Computed values

1. NbSi4C5 [I-4m2], B substituting for C (site 2 of 3), 1 in 25: hybrid DFT (HSE06) (remark: doubtful: it includes the strain energy of another functional's geometry) substitution energy 1.38 eV
2. orthorhombic Cu₂ZnPbS₄ [#31]: DFT-PBEsol formation energy -0.37 eV/atom
3. Mg3Y3Ir2Au, (10-10) film, about 13 Å thick (on the ordered crystal's own axes), with Sc for the outermost Y: DFT (r2SCAN) density of states within about 0.2 eV of the Fermi level 0.610 states/eV per atom
4. Y2PTe [R-3m], (11-20) surface, 8.1 Å film: hybrid DFT (HSE06) computed band gap 0.00 eV
5. trigonal Rh₂Pd [#164], Ag_{Pd}, 1 of 9 replaced: DFT-PBEsol density of states within about 0.4 eV of the Fermi level 1.528 states/eV per atom
6. tetragonal CaMgIn [#129], Zn_{Mg}, 1 of 16 replaced: DFT-PBEsol density of states within about 0.4 eV of the Fermi level 0.514 states/eV per atom
7. In12Ga3SiN14 [I-4]: PBEsol+D3(BJ) largest spin moment on one atom 0.146 μB
8. Cu₂SnCl₆, 2D form: HSE12s ionization energy 7.33 eV
9. orthorhombic SrFe₂OSe₂ [#59], S_{Se}, 1 of 8 replaced: DFT (r2SCAN) (remark: not the ground state) net spin moment of the cell 32 μB, largest spin moment on one atom 3.366 μB
10. monoclinic Mg₂ZrTiN₄ [#10], Sc_{Zr}, 1 of 4 replaced: DFT (r2SCAN) lattice constant a 5.357 Å, lattice constant b 3.111 Å, lattice constant c 5.387 Å, mean distance from the doped site to its 6 nearest neighbours 2.189 Å, change in volume per atom -0.599 %
11. rhombohedral Mg₃Zn₄Se₇ [#160]: r²SCAN+rVV10 computed widest gap near the Fermi level 2.099 eV, computed gap between filled and empty levels 2.099 eV
12. ScRh4Ga3 [Pmmm], neutral Rh-on-Ga antisite (next to 4 Ga, 8 Rh and 2 Sc), 32-atom cell: DFT-PBEsol density of states within about 0.4 eV of the Fermi level 0.402 states/eV per atom